ScZr2AgN [P4/mmm] by DFT-r2SCAN -> ω_p 3.38 eV, root-mean-square Fermi velocity 4.06 ×10⁵ m/s, resistivity–mean free path product (ρλ) 18.5 ×10⁻¹⁶ Ω m², minimum plasma frequency 2.69 eV, Drude plasma energy (maximum over directions) 3.68 eV, ρλ along the most favorable axis 16.3 ×10⁻¹⁶ Ω m²
YCoZn intermetallic [Amm2, orthorhombic] by DFT-r2SCAN -> ω_p 2.45 eV, root-mean-square Fermi velocity 2.49 ×10⁵ m/s, resistivity–mean free path product (ρλ) 22.9 ×10⁻¹⁶ Ω m², minimum plasma frequency 2.13 eV, Drude plasma energy (maximum over directions) 2.85 eV, ρλ along the most favorable axis 17.7 ×10⁻¹⁶ Ω m²
CrRh2Zn intermetallic [Fm-3m, cubic] by DFT-r2SCAN -> ω_p 2.31 eV, root-mean-square Fermi velocity 2.71 ×10⁵ m/s, resistivity–mean free path product (ρλ) 33.9 ×10⁻¹⁶ Ω m²
GeV4Te8 [F-43m, cubic] by r2SCAN+rVV10 -> ω_p 1.55 eV, root-mean-square Fermi velocity 1.43 ×10⁵ m/s, resistivity–mean free path product (ρλ) 56.7 ×10⁻¹⁶ Ω m², spin polarization of the current -45 %
barium indium niobium oxide (Ba3InNb2O9) [P-3m1, trigonal] by DFT-r2SCAN -> ω_p 1.76 eV, root-mean-square Fermi velocity 3.03 ×10⁵ m/s, resistivity–mean free path product (ρλ) 48.8 ×10⁻¹⁶ Ω m², minimum plasma frequency 0.14 eV, Drude plasma energy (maximum over directions) 2.15 eV, ρλ along the most favorable axis 32.6 ×10⁻¹⁶ Ω m²
strontium magnesium iron oxide (Sr2MgFeO6) [Fm-3m, cubic] by r2SCAN+U -> ω_p 2.10 eV, root-mean-square Fermi velocity 2.69 ×10⁵ m/s, resistivity–mean free path product (ρλ) 31.6 ×10⁻¹⁶ Ω m², spin polarization of the current -100 %
Sr2PdAl2 intermetallic [C2/c, monoclinic] by DFT-r2SCAN -> ω_p 2.61 eV, root-mean-square Fermi velocity 3.83 ×10⁵ m/s, resistivity–mean free path product (ρλ) 30.0 ×10⁻¹⁶ Ω m², minimum plasma frequency 2.03 eV, Drude plasma energy (maximum over directions) 3.31 eV, ρλ along the most favorable axis 19.9 ×10⁻¹⁶ Ω m²
Ti3CBi [Cmcm, orthorhombic] by DFT-r2SCAN -> ω_p 3.00 eV, root-mean-square Fermi velocity 3.15 ×10⁵ m/s, resistivity–mean free path product (ρλ) 18.0 ×10⁻¹⁶ Ω m², minimum plasma frequency 1.78 eV, Drude plasma energy (maximum over directions) 4.03 eV, ρλ along the most favorable axis 10.4 ×10⁻¹⁶ Ω m²
Ta5VMn4 [P4/mmm] by DFT-r2SCAN -> ω_p 4.03 eV, root-mean-square Fermi velocity 4.77 ×10⁵ m/s, resistivity–mean free path product (ρλ) 15.3 ×10⁻¹⁶ Ω m², minimum plasma frequency 3.32 eV, Drude plasma energy (maximum over directions) 4.34 eV, ρλ along the most favorable axis 13.1 ×10⁻¹⁶ Ω m²
AmNiAtO6 [P312, trigonal] by r2SCAN+U -> ω_p 0.32 eV, root-mean-square Fermi velocity 1.44 ×10⁵ m/s, resistivity–mean free path product (ρλ) 706 ×10⁻¹⁶ Ω m², minimum plasma frequency 0.29 eV, Drude plasma energy (maximum over directions) 0.39 eV, ρλ along the most favorable axis 519 ×10⁻¹⁶ Ω m²
Sr2MgZn4Si3 [P-4m2] by DFT-r2SCAN -> ω_p 3.66 eV, root-mean-square Fermi velocity 6.63 ×10⁵ m/s, resistivity–mean free path product (ρλ) 26.5 ×10⁻¹⁶ Ω m², minimum plasma frequency 1.41 eV, Drude plasma energy (maximum over directions) 4.37 eV, ρλ along the most favorable axis 18.9 ×10⁻¹⁶ Ω m²
Sr2Pt2Zn intermetallic [C2/c, monoclinic] by DFT-r2SCAN -> ω_p 3.01 eV, root-mean-square Fermi velocity 4.97 ×10⁵ m/s, resistivity–mean free path product (ρλ) 28.7 ×10⁻¹⁶ Ω m², minimum plasma frequency 2.48 eV, Drude plasma energy (maximum over directions) 3.54 eV, ρλ along the most favorable axis 21.8 ×10⁻¹⁶ Ω m²
Zr2Cr3Ir [Cmcm] by DFT-r2SCAN -> ω_p 2.49 eV, root-mean-square Fermi velocity 2.23 ×10⁵ m/s, resistivity–mean free path product (ρλ) 18.8 ×10⁻¹⁶ Ω m², minimum plasma frequency 2.32 eV, Drude plasma energy (maximum over directions) 2.64 eV, ρλ along the most favorable axis 15.9 ×10⁻¹⁶ Ω m²
LaPdPt intermetallic [Imma, orthorhombic] by DFT-r2SCAN -> ω_p 3.32 eV, root-mean-square Fermi velocity 4.62 ×10⁵ m/s, resistivity–mean free path product (ρλ) 21.6 ×10⁻¹⁶ Ω m², minimum plasma frequency 3.25 eV, Drude plasma energy (maximum over directions) 3.35 eV, ρλ along the most favorable axis 21.4 ×10⁻¹⁶ Ω m²
strontium platinum silicide (Sr2Pt5Si4) [Fmmm, orthorhombic] by DFT-r2SCAN -> ω_p 3.87 eV, root-mean-square Fermi velocity 4.81 ×10⁵ m/s, resistivity–mean free path product (ρλ) 17.4 ×10⁻¹⁶ Ω m², minimum plasma frequency 2.82 eV, Drude plasma energy (maximum over directions) 5.31 eV, ρλ along the most favorable axis 10.7 ×10⁻¹⁶ Ω m²
In3Bi intermetallic [P4/mmm, tetragonal] by r2SCAN+rVV10 -> ω_p 7.89 eV, root-mean-square Fermi velocity 11.3 ×10⁵ m/s, resistivity–mean free path product (ρλ) 9.51 ×10⁻¹⁶ Ω m², minimum plasma frequency 7.84 eV, Drude plasma energy (maximum over directions) 8.01 eV, ρλ along the most favorable axis 9.36 ×10⁻¹⁶ Ω m²